DFT results

optB88-vdW//rev-vdW-DF2 run on BHOCH(CH2N(CH3)2)(CH3) adsorbate on the Cu(111) slab (remark: the same calculation in rev-vdW-DF2 missed its lab check) finished: E_f vs. BH3(g), H2O(g), CH4(g), NH3(g) and H2(g) = 2.17 eV
RPBE//rev-vdW-DF2 run on Ni(CH3C(O)CHC(CH2)O) adsorbed on Ni(111) (remark: the same calculation in rev-vdW-DF2 missed its lab check) finished: formation energy ΔEf with respect to solid nickel and gaseous CH4, H2O and H2 = 7.59 eV
DFT-HSE06 run on N2 interstitial in amorphous In-Zn oxide with a cation ratio of In:Zn = 1:1, EF = EC, N2 gas reference, site bordering a void, molecular N2 for q = 0, one N without metal bonds, the other with N–Zn bond length 2.49 Å (remark: a learned potential made the glass; not checked against measurements; without dispersion; one site in one model) finished: energy of formation for charge state 0 = 1.13 eV
optB88-vdW//rev-vdW-DF2 run on Al(C2H5)3Cl surface species on a RuAl(100) slab with aluminum termination (remark: the same calculation in rev-vdW-DF2 missed its lab check; a pose with a barely broken bond is lower; some starts fell apart, so it may be short-lived) finished: formation energy ΔEf with respect to solid aluminum and gaseous CH4, HCl and H2 = 0.69 eV
r2SCAN+rVV10//rev-vdW-DF2 run on flake-C13 adsorbed on Rh(111), flake-C13: three fused rings of six bare carbon atoms, around one that they share (remark: the same calculation in rev-vdW-DF2 missed its lab check; the slab's lower magnetic state isn't used) finished: ΔE_form (ref. CH4(g) and H2(g)) = 22.83 eV
DD-PBE0 run on F interstitial in an amorphous In-Ga mixed oxide (In:Ga = 3:1 by moles of metal), fluoride site in the -1 state, F–cation distances 2.02 Å (Ga), 2.40 Å (In), 2.43 Å (In), EF at the CB edge, vs. ½F2 (remark: a learned potential made the glass; not checked against measurements; one site in one model) finished: energy of formation for charge state -1 = -2.78 eV
RPBE//rev-vdW-DF2 run on COH adsorbed on Si-terminated IrSi(011) (axes b < a < c) (remark: the same calculation in rev-vdW-DF2 missed its lab check) finished: E_form (ref. CH4(g), H2O(g), H2(g)) = 2.39 eV
HISS run on a Ge vacancy near the interface of SiO2 on Si0.75Ge0.25(001) strained to Si, 2.1 Å into the Si0.75Ge0.25 from interface 1, at a site bonded to 1 Ge + 3 Si, Fermi level at the VBM of Si0.75Ge0.25, against Ge (remark: one site in one model; not checked against measurements) finished: formation energy for a defect charge of +1 = 2.27 eV, formation energy for a defect charge of -2 = 4.41 eV
RPBE//rev-vdW-DF2 run on MoO(C2H5)Cl3 adsorbate on Mo(110) (remark: the same calculation in rev-vdW-DF2 missed its lab check; some starts fell apart, so it may be short-lived) finished: ΔEf (vs. Mo(s), CH4(g), HCl(g), H2O(g), H2(g)) = -1.63 eV
HSE06 (relaxed in HSE06) run on substitutional N on the O site in amorphous Ga-Zn-O (Ga:Zn = 5:1), O site with O–Ga bonds of 1.84, 1.92 and 1.96 Å before defect formation, εF at the CBM, μ = ½E(N2) and ½E(O2) (remark: a learned potential made the glass; not checked against measurements, and a related check on crystals missed; one site in one model) finished: energy of formation for charge state +1 = 6.60 eV, energy of formation for charge state 0 = 4.71 eV, energy of formation for charge state -1 = 3.38 eV
RPBE//rev-vdW-DF2 run on Al(C2H5)3F surface species on an Al3Ta(110) slab with aluminum termination (remark: the same calculation in rev-vdW-DF2 missed its lab check) finished: formation energy ΔEf with respect to solid aluminum and gaseous CH4, HF and H2 = 3.02 eV
rev-vdW-DF2 run on MoO(OH) adsorbed on Mo/N-terminated β-Mo2N(001) (remark: this method missed its lab check) finished: energy of formation from Mo(s), H2O(g) and H2(g) = -2.01 eV
RPBE//rev-vdW-DF2 run on SiF2CH3 on the Mo/Si-terminated (110) surface of tetragonal MoSi2 (remark: the same calculation in rev-vdW-DF2 missed its lab check) finished: formation energy relative to CH4(g), SiH4(g), HF(g) and H2(g) = -2.35 eV
optB88-vdW//rev-vdW-DF2 run on cyclo[CCCHCHCHCH] adsorbed on silicon-terminated C54-TiSi2(111) (remark: the same calculation in rev-vdW-DF2 missed its lab check) finished: ΔE_form (ref. CH4(g) and H2(g)) = 6.18 eV
DFT-r2SCAN run on O interstitial in an amorphous Ga-Zn mixed oxide (Ga:Zn = 1:5 by moles of metal), site-averaged, Fermi level at the conduction band minimum (n-type limit), ½O2 reference (remark: a learned potential made the glass; not checked against measurements, and a related check on crystals missed) finished: energy of formation for charge state 0 = 0.64 eV, energy of formation for charge state -2 = -1.21 eV
RPBE//rev-vdW-DF2 run on CH2C(O)CHC(CH2)O adsorbate on Ru(10-15) (remark: the same calculation in rev-vdW-DF2 missed its lab check) finished: E_form (ref. CH4(g), H2O(g), H2(g)) = 5.92 eV